tetragonal Ti4GeSi (101) surface [P4/mcc, No. 124], 7.7 Å film by DFT (PBEsol) => work function φ 3.71 eV
ZrYGe, (100)-oriented slab, about 8 Å thick (on the ordered crystal's own axes), with Dy for the outermost Y by DFT (PBEsol) => work function φ 3.39 eV
MgAuZn2 [I4/mmm], (100) surface, 4.0 Å film by HSE06 hybrid DFT (remark: doubtful) => work function φ 3.63 eV
orthorhombic Co2TaB4 (001) surface [Immm, No. 71], 12.4 Å film by BEEF-vdW => work function φ 5.23 eV
ZrIrCu [Cmcm], (100) surface, 6.3 Å film by HSE06 hybrid DFT => work function φ 4.36 eV
orthorhombic Al2NiTi (001) surface [Cmcm, No. 63], 15.6 Å film by r²SCAN+rVV10 => work function φ 4.11 eV
Ti2CrCN2 [Immm], (010) surface, 8.3 Å film by r²SCAN+rVV10 => work function φ 3.64 eV
tetragonal Ga2Y4O (100) surface [I4/mmm, No. 139], 6.7 Å film by DFT-LDA => work function φ 3.04 eV
tetragonal CuAuPt4 (110) surface [P4/mmm, No. 123], 7.8 Å film by r²SCAN+SOC => work function φ 5.45 eV
tetragonal Pd3Pt4Ir (100) surface [I4/mmm, No. 139], 5.8 Å film by r2SCAN meta-GGA => work function φ 5.42 eV
tetragonal YLa4Se5 (001) surface [I4/m, No. 87], 6.0 Å film by HSE12s => work function φ 2.69 eV
WTi2B2, (100)-oriented slab, about 9 Å thick (on the ordered crystal's own axes), with Hf for the outermost Ti by DFT (PBEsol) => work function φ 3.72 eV
MoW3C4, (100)-oriented slab, about 7 Å thick ({11-20} on the underlying hexagonal axes), with V for the outermost Mo by DFT-LDA => work function φ 4.44 eV
Nb5Mo4Cu [P4/mmm], (101) surface, 9.4 Å film by HSE06 hybrid DFT => work function φ 3.53 eV
AgTiZr, (100)-oriented slab, about 9 Å thick, with Hg for the outermost Ag by DFT-LDA => work function φ 3.06 eV
monoclinic MoV2Te6 [C2/m, No. 12], isolated sheet, 1 layer by TASK (remark: doubtful) => work function φ 4.52 eV